DFT results

[r²SCAN] Y6PtZn5 (Cmmm), (010) surface, 14.9 Å film: mean distance to the nearest neighbour = 2.971 Å, distance between the film's outermost nuclei = 12.54 Å, shortest distance between two atoms = 2.866 Å
[PET-OMat-S (machine-learned potential)] Ti6CuAl5 (Cmmm, orthorhombic), Ti(Al)^{0} (site 2 of 3), supercell size: 36 atoms, reference: pure elements: defect formation energy = 1.08 eV
[PBEsol] Mg4AlSn (P4/mmm, tetragonal), H(i)^{0}, simulation box of 24 atoms: density of states within about 0.4 eV of the Fermi level = 0.305 states/eV per atom
[r²SCAN] LaZrGe (P4/nmm), neutral Zr-on-La antisite, 24-atom cell: density of states within about 0.4 eV of the Fermi level = 1.040 states/eV per atom
[LDA] GeSiO4 (P-421m), (001) surface, 11.2 Å film: electron affinity = 5.62 eV
[DD-RSH-CAM+SOC] stannite Cu2CdSiTe4 (I-42m, tetragonal): theoretical widest gap near the Fermi level = 1.175 eV, theoretical gap between filled and empty levels = 1.175 eV
[HSE06] PtBiAs (P213) (remark: doubtful: it includes the strain energy of another functional's geometry): energy of formation = -0.46 eV per atom
[PET-OMat-S (machine-learned potential)] WPtAu (P4/nmm): volume = 16.5 Å³ per atom